First-principles data

At the HSE06 level, Co<sub>i</sub> migration in zincblende Si<sub>0.5</sub>Ge<sub>0.5</sub> (an ordered alloy, path: the lowest for long-range travel, charge +1) (remark: a rival form or path lies close; not checked against measurements) shows a lowest principal value of the saddle's elastic dipole less the ground state's orientation average (positive if it expands the crystal) of 1.1 eV, a middle principal value of the saddle's elastic dipole less the ground state's orientation average (positive if it expands the crystal) of 1.8 eV and a highest principal value of the saddle's elastic dipole less the ground state's orientation average (positive if it expands the crystal) of 4.0 eV.
According to r2SCAN, H<sub>i</sub> migration in rutile GeO<sub>2</sub> (path: the lowest for long-range travel along one line, charge +1) (remark: not checked against measurements) has a lowest principal value of the saddle's elastic dipole less the ground state's orientation average (positive if it expands the crystal) of -3.8 eV, a middle principal value of the saddle's elastic dipole less the ground state's orientation average (positive if it expands the crystal) of -0.8 eV and a highest principal value of the saddle's elastic dipole less the ground state's orientation average (positive if it expands the crystal) of 2.7 eV.
At the HSE06 level, F migration by the interstitial mechanism in θ-Al2O3 (space group C2/m) (path: the lowest for long-range travel along one line, charge -1) (remark: not checked against measurements) shows a lowest principal value of the saddle's elastic dipole less the ground state's orientation average (positive if it expands the crystal) of -12.1 eV, a middle principal value of the saddle's elastic dipole less the ground state's orientation average (positive if it expands the crystal) of -0.1 eV and a highest principal value of the saddle's elastic dipole less the ground state's orientation average (positive if it expands the crystal) of 4.9 eV.
At the HSE06 level, P migration by the interstitial mechanism in MgO (space group Fm-3m) (path: the lowest for long-range travel, charge +3) (remark: a rival form or path lies close; not checked against measurements) shows a lowest principal value of the saddle's elastic dipole less the ground state's orientation average (positive if it expands the crystal) of -5.5 eV, a middle principal value of the saddle's elastic dipole less the ground state's orientation average (positive if it expands the crystal) of 2.5 eV and a highest principal value of the saddle's elastic dipole less the ground state's orientation average (positive if it expands the crystal) of 15.4 eV.